Computed values

* hydroxylated (-111) surface of monoclinic HfO2 with 2.3 terminal and 2.3 bridging OH groups per nm², C atom (bonded to N and 3 C; one of 2 alike) of intact adsorbed W(NtBu)2(NMe2)2, coverage 0.57 per nm²: HSE06 ΔSCF on r2SCAN+rVV10 geometries (remark: its lab check passed, but had no case like this; at best metastable, as a reacted form is lower) BE(C 1s) relative to E_vac of the surface prior to adsorption (single-line experimental calibration) 291.18 eV
* NH2/NH-terminated β-Si3N4(0001) with 6.0 NH2 nm⁻² and 6.0 NH nm⁻², C atom (in a molecule with no bond to the surface; bonded to H, 2 C and Ru; one of 8 alike) of intact adsorbed Ru(EtCp)2, coverage 0.67 per nm²: PBEsol ΔSCF on r2SCAN+rVV10 geometries (remark: its lab check passed, but had no case like this) BE(C 1s) relative to E_vac of the surface prior to adsorption (single-line experimental calibration) 289.12 eV
* Mo(110), with half a layer of O in threefold hollows (2×1), C atom (in C6H14N; bonded to 3 H and C; one of 4 alike) of the adsorbed product of the step SiH3(NiPr2) → SiH3* + NiPr2*, coverage 0.89 per nm²: PBEsol ΔSCF on r2SCAN+rVV10 geometries (remark: its lab check passed, but had no case like this; the product may have lower forms) C 1s binding energy (referenced to the Fermi level, calibrated to one measured line) 284.27 eV
* hydroxylated cubic bixbyite In2O3(111) (3.4 bridging OH/nm²), C atom (in C4H13N2OSn; bonded to 3 H and N; one of 4 alike) of the adsorbed product of the step O-Sn(NMe2)3* + H2O → O-Sn(NMe2)2(OH)* + HNMe2 (earlier: Sn(NMe2)4 binds at O-H and loses NMe2 as HNMe2), coverage 0.56 per nm²: HSE06 ΔSCF on r2SCAN+rVV10 geometries (remark: its lab check passed, but had no case like this; the product may have lower forms) BE(C 1s) relative to E_vac of the surface prior to adsorption (single-line experimental calibration) 289.75 eV
* hydroxylated anatase TiO2(001), with 4.7 terminal OH per nm², C atom (bonded to 3 H and Si; one of 3 alike) of intact adsorbed trimethyl(pyrrolidino)silane, coverage 0.78 per nm²: r2SCAN ΔSCF on r2SCAN+rVV10 geometries (remark: its lab check passed, but had no case like this; the real surface's full reconstruction is left out; at best metastable, as a reacted form is lower) BE(C 1s) relative to E_vac of the surface prior to adsorption (single-line experimental calibration) 289.37 eV
* bare GaN(10-10), C atom (bonded to 3 H and Si; one of 3 alike) of intact adsorbed SiMe3Cl, coverage 1.01 per nm²: r2SCAN ΔSCF on r2SCAN+rVV10 geometries (remark: its lab check passed, but had no case like this; at best metastable, as a reacted form is lower) BE(C 1s) relative to E_vac of the surface prior to adsorption (single-line experimental calibration) 289.66 eV
* hydroxylated α-Al2O3(0001) substrate with 5.1 × 10¹⁴ terminal and 5.1 × 10¹⁴ bridging OH groups per cm², C atom (in C9H24HfN3; bonded to 2 H, N and C; one of 3 alike) of the adsorbed product of the step O-H* + Hf(NEtMe)4 → O-Hf(NEtMe)3* + HNEtMe, coverage 0.73 per nm²: PBEsol ΔSCF on r2SCAN+rVV10 geometries (remark: its lab check passed, but had no case like this; the product may have lower forms) BE(C 1s) relative to E_vac of the surface prior to adsorption (single-line experimental calibration) 290.39 eV
* (101) face of alpha-cristobalite SiO2 carrying 4.9 hydroxyls per square nanometre as single silanols, C atom (in a molecule with no bond to the surface; bonded to 3 H and C; one of 2 alike) of intact adsorbed SiH3(NEt2), coverage 0.61 per nm²: r2SCAN ΔSCF on r2SCAN+rVV10 geometries (remark: its lab check passed, but had no case like this) BE(C 1s) relative to E_vac of the surface prior to adsorption (single-line experimental calibration) 290.38 eV